Q: What does rev-vdW-DF2 give for WSn<sub>3</sub>STe<sub>7</sub> in Pm?
A: The theoretical band gap is 0.00 eV.

Q: What does HSE06@PBE give for BaHfO<sub>2</sub>F<sub>2</sub> in R3m?
A: The theoretical band gap is 6.35 eV.